| Compound | Case | Functional | Remark | Result |
|---|---|---|---|---|
| reaction Al(CH3CH(CH2)CH3)3* → Al(CH3CH(CH2)CH3)2* + CH3CH(CH2)CH3* on Al-terminated RuAl(100) precovered with 1.9 CH3CH(CH2)CH3 per nm² | lateral cell area: 1.61 nm² | rev-vdW-DF2 | - | Al–C distance in the transition state, breaking bond 3.68 angstrom; transition-state imaginary-mode wavenumber with immobile slab atoms, sign dropped 146 1/cm; q_Bader(ads) at the TS -0.43 e; ZPE difference between transition state and initial state -0.04 eV |
| reaction Al(CH3CH(CH2)CH3)Cl* → AlCl* + CH3CH(CH2)CH3* on Al/Cu-terminated η2-CuAl(001) (axes b < c < a) | - | rev-vdW-DF2 | the saddle has no imaginary mode on a rigid slab | Al–C distance in the transition state, breaking bond 3.33 angstrom; q_Bader(ads) at the TS -0.95 e; ZPE difference between transition state and initial state -0.04 eV |
| Al(CH3O)(CH3)* splitting into Al(CH3O)* and CH3* on the (110) facet of D0₂₃-ZrAl3, Al-terminated | - | rev-vdW-DF2 | - | Al–C distance in the transition state, breaking bond 2.58 angstrom; transition-state imaginary-mode wavenumber with immobile slab atoms, sign dropped 63 1/cm; q_Bader(ads) at the TS -0.75 e; ZPE difference between transition state and initial state -0.03 eV |
| reaction Al(CH3CH(CH2)CH3)2(Me-amd)* → Al(CH3CH(CH2)CH3)(Me-amd)* + CH3CH(CH2)CH3* on Al-terminated Ni2Al3(10-11) | Me-amd: N,N'-dimethylacetamidinate | rev-vdW-DF2 | the barrier may be too low, as DFT didn't follow the whole path | Al–C distance in the transition state, breaking bond 2.57 angstrom; transition-state imaginary-mode wavenumber with immobile slab atoms, sign dropped 49 1/cm; q_Bader(ads) at the TS -2.57 e; ZPE difference between transition state and initial state -0.03 eV |